DFT results

Within LDA, Au$_{5}$Sn intermetallic [No. 155] is found to have a mean density of states in a window of roughly ±0.4 eV centred on E$_{F}$ of 0.275 states/eV per atom.
A Br-on-I substitution in a sheet of actinium platinum iodide AcPtI (doped with 25% bromine) was studied in rMGGAC (remark: doubtful), where its CBM depth below vacuum equals 3.79 eV.
Within r2SCAN+SOC, the potassium tin hydride KSnH [No. 11] is found to have an average electron effective mass of 0.15 m0.
Within PBEsol, a neutral Pt-on-La antisite (14-fold site) in La$_{3}$Pt$_{2}$ intermetallic [No. 148] (30-atom supercell, La-rich conditions) is found to have a formation enthalpy of 1.40 eV.
A (11$\bar{2}$0) slab of ScAuIn intermetallic [No. 187] (7.0 Å thick layer) was studied in PBEsol, where its surface energy σ equals 1.32 J/m².
An ultrathin sheet of cobalt oxide CoO$_{2}$ was studied in PBEsol, where its mean density of states in a window of roughly ±0.4 eV centred on E$_{F}$ equals 0.765 states/eV per atom, its spin polarization ratio near the Fermi energy equals -61.30 % and its largest atomic spin magnetic moment equals 0.744 Bohr magnetons.
Within optPBE-vdW, an As-on-S substitution (next to 1 Hf and 2 Ta) in hafnium tantalum platinum sulfide HfTa$_{2}$Pt$_{2}$S$_{10}$ [No. 2] (1 out of 20) is found to have a mean density of states in a window of roughly ±0.4 eV centred on E$_{F}$ of 0.293 states/eV per atom.
A (11$\bar{2}$0) slab of MgYPt$_{4}$Al$_{2}$ intermetallic [No. 166] (8.6 Å thick layer) was studied in r2SCAN+D3(BJ)-ATM, where its work function Φ equals 4.40 eV.
Sc$_{4}$C$_{2}$F (11$\bar{2}$0) [No. 166] (8.2 Å thick layer) was studied in HSE06 (remark: doubtful: it includes the strain energy of another functional's geometry), where its surface energy σ equals 1.73 J/m².
A Mg-on-vanadium substitution in palmierite-type V$_{2}$Sr$_{3}$O$_{8}$ (1 out of 4) was studied in r2SCAN+rVV10, where its total spin magnetic moment of the cell equals 3 Bohr magnetons and its largest atomic spin magnetic moment equals 0.740 Bohr magnetons.
A (101) slab of zirconium copper arsenide Zr$_{4}$CuAs [No. 124] (4.1 Å thick layer) was studied in r²SCAN, where its work function Φ equals 3.59 eV.
A (100) slab of tungsten titanium silicide WTiSi$_{2}$ [No. 31] (7.9 Å thick layer) was studied in PBEsol, where its work function Φ equals 4.36 eV.
A (100) slab of CoCu$_{5}$Al intermetallic [No. 107] (5.2 Å thick layer) was studied in r²SCAN (remark: doubtful: the cells may differ in a second way, such as a distortion that only some of them made, so their differences needn't come from the stated change), where its film thickness (nucleus to nucleus) equals 4.390 Å.
ScTiPd$_{3}$Au$_{4}$ intermetallic [No. 8] was studied in mBEEF, where its mean density of states in a window of roughly ±0.4 eV centred on E$_{F}$ equals 0.472 states/eV per atom.
AuY$_{2}$P$_{2}$O [No. 12] was studied in SG4, where its mean density of states in a window of roughly ±0.4 eV centred on E$_{F}$ equals 0.116 states/eV per atom.
Ba$_{3}$Au$_{4}$ intermetallic [No. 71] was studied in MACE-MPA-0 (machine-learned potential), where its bulk modulus K equals 35 GPa.
Within PBEsol, a (110) slab of V$_{5}$Mo$_{4}$Rh intermetallic [No. 123] (8.6 Å thick layer) is found to have a calculated E$_{gap}$ of 0.00 eV.
the lanthanum telluride La$_{2}$Te$_{5}$ [No. 11] was studied in vdW-DF-cx, where its mean density of states in a window of roughly ±0.4 eV centred on E$_{F}$ equals 0.248 states/eV per atom.
Within LDA+SOC, a Hf-on-Ta substitution (site 5 of 5) in Ta$_{5}$Nb$_{3}$W$_{8}$ intermetallic [No. 35] (doped with 20% hafnium) is found to have a mean density of states in a window of roughly ±0.4 eV centred on E$_{F}$ of 0.790 states/eV per atom.
A (100) slab of calcium titanium nitride CaTiN$_{2}$ [No. 59] (5.4 Å thick layer) was studied in LDA (remark: doubtful: it includes the strain energy of another functional's geometry), where its surface energy σ equals 1.57 J/m².
VPd$_{5}$Au$_{2}$ intermetallic [No. 139] was studied in PBEsol, where its V/N equals 14.9 A^3/atom.
Within r²SCAN, a neutral vacant Al site (site 2 of 4) in scandium aluminum nitride ScAl$_{2}$N$_{3}$ [No. 156] (48-atom host supercell, chemical potentials taken from the elemental phases) is found to have a formation enthalpy of 8.64 eV.
A neutral S vacancy (site 2 of 4) in CaB2S4 [Cc] (42-atom cell, from the pure elements) was studied in r²SCAN, where its formation enthalpy equals 3.33 eV.
Within r²SCAN, GaIn$_{4}$As$_{4}$Sb (100) [No. 119] (4.3 Å thick layer) is found to have an average nearest-neighbor distance ⟨d$_{NN}$⟩ of 2.563 Å, a film thickness (nucleus to nucleus) of 3.599 Å and a minimum distance between any two atoms of 2.391 Å.
Within HSE06, a neutral B interstitial in Y3GeTe2 [P-3m1] (24-atom cell, from the pure elements) (remark: doubtful: it includes the strain energy of another functional's geometry) is found to have a formation enthalpy of 2.92 eV.
Within rVV10, AlPSe3 [R3] is found to have a bulk modulus K of 31 GPa.
Within PBEsol, VFeIrRh [I-4m2] (remark: doubtful) is found to have a mean density of states in a window of roughly ±0.4 eV centred on E$_{F}$ of 0.915 states/eV per atom and a largest atomic spin magnetic moment of 2.318 Bohr magnetons.
Within WC, Cs6BiSbTe6 [R3m] is found to have a hole effective mass (harmonic mean over directions) of 1.323 m0.
Ir substituting for Pt in ZrPt2Ag [I4/mmm] (1 in 16) was studied in PBEsol, where its substitution energy E$_{sub}$ equals 0.72 eV.
the sodium indium bismuth iodide NaIn$_{2}$BiI$_{6}$ [No. 146] was studied in HSE06, where its calculated largest gap near E$_{F}$ equals 2.566 eV and its calculated HOMO-LUMO energy gap ΔE$_{HL}$ equals 2.566 eV.
Within r2SCAN+D3(BJ), TaHfCN (11$\bar{2}$0) [No. 156] (7.7 Å thick layer) is found to have a surface energy σ of 3.69 J/m².
A Ta-on-Ti substitution in ε-Ti$_{2}$N (1 out of 16) was studied in rev-vdW-DF2, where its mean density of states in a window of roughly ±0.4 eV centred on E$_{F}$ equals 0.504 states/eV per atom.